InSnF3 (P212121) by r2SCAN => crystal density 4.79 g/cm³, energy relative to competing phases 76 meV per atom, cohesive energy per atom 3.80 eV per atom
CeN (Fm-3m, #225) by r²SCAN+rVV10 => crystal density 7.91 g/cm³, energy relative to competing phases -172 meV per atom, cohesive energy per atom 6.32 eV per atom, DOS at the Fermi level 0.90 per eV per atom [measured: density 7.89 g/cm³ (cubic, 298 K), cohesive energy 293 kcal/mol (six-coordinate structure)]
CdZn4Cl10 (R-3m, #166) by r²SCAN+rVV10 => crystal density 3.72 g/cm³, energy relative to competing phases 26 meV per atom, cohesive energy per atom 2.81 eV per atom
AlWReO8 (P3m1, #156) by r2SCAN => crystal density 5.36 g/cm³, energy relative to competing phases 18 meV per atom, cohesive energy per atom 6.07 eV per atom
TlBO3 (Cmcm, #63) by r²SCAN+rVV10 => crystal density 7.37 g/cm³, energy relative to competing phases 56 meV per atom, cohesive energy per atom 5.14 eV per atom
HT-YbPdSb by r2SCAN => crystal density 10.07 g/cm³, energy relative to competing phases -99 meV per atom, cohesive energy per atom 3.96 eV per atom, DOS at the Fermi level 0.91 per eV per atom
delafossite AgAlO2 (R-3m) by r2SCAN => crystal density 6.30 g/cm³, energy relative to competing phases -59 meV per atom, cohesive energy per atom 5.21 eV per atom
rock-salt ThAs by r2SCAN => crystal density 9.38 g/cm³, cohesive energy per atom 6.01 eV per atom, DOS at the Fermi level 0.65 per eV per atom
Ba3Gd4O9 (R3, #146) by r2SCAN => crystal density 6.95 g/cm³, energy relative to competing phases 19 meV per atom, cohesive energy per atom 6.35 eV per atom
Be2C (Fm-3m, #225) by r²SCAN+rVV10 => crystal density 2.48 g/cm³, energy relative to competing phases -297 meV per atom, cohesive energy per atom 5.46 eV per atom [measured: density 2.4 g/cm³, cohesive energy 5.12 eV per atom (cubic, atomization energy from thermochemical data at 298 K)]
Pb(HF2)F (P21/m, #11) by r²SCAN+rVV10 => crystal density 6.30 g/cm³, energy relative to competing phases 39 meV per atom, cohesive energy per atom 3.84 eV per atom
AcGaGe (Imma, #74) by PBEsol => crystal density 8.22 g/cm³, DOS at the Fermi level 0.28 per eV per atom
Y2Ru2Al (Immm, #71) by r2SCAN => crystal density 6.74 g/cm³, cohesive energy per atom 5.39 eV per atom, DOS at the Fermi level 0.705 per eV per atom
PdAuZnGa (P4/nmm, #129) by r2SCAN => crystal density 12.01 g/cm³, cohesive energy per atom 3.30 eV per atom, DOS at the Fermi level 0.282 per eV per atom
Nb3Ru (P4/mmm, #123) by r2SCAN => crystal density 9.44 g/cm³, energy relative to competing phases -23 meV per atom, cohesive energy per atom 6.65 eV per atom, DOS at the Fermi level 0.47 per eV per atom
RbGaO (I-4m2) by r2SCAN => crystal density 3.85 g/cm³, energy relative to competing phases 267 meV per atom, cohesive energy per atom 3.28 eV per atom